Simulation summary

ZnGeO3 in Ibam / PBE / mean electron effective mass: 0.32 m_e
Ba2TiSnO6 in Fm-3m / vdW-DF-C09 / mean electron effective mass: 0.45 m_e
orthorhombic Sr2InNbS6 in #25 / PBEsol (remark: doubtful: the gap is so narrow that the bands may be inverted) / mean electron effective mass: 0.74 m_e
rhombohedral PbCd3S4 in #160 / r²SCAN / mean electron effective mass: 0.31 m_e
TaVMoO8 in Cm / PBEsol / mean electron effective mass: 1.12 m_e
Hf2ZrTiO8 in Cmm2, -2% uniaxial strain along [100] / PBE (remark: doubtful) / mean electron effective mass: 1.57 m_e
baddeleyite (ZrO2), uniaxially strained by -1.5% along [010] / PBEsol (remark: doubtful) / mean electron effective mass: 1.88 m_e
In4TeSeS2, sheet, +2% uniaxial strain in its plane, at right angles to a shortest lattice vector, other dimensions held / PBEsol / mean electron effective mass: 0.20 m_e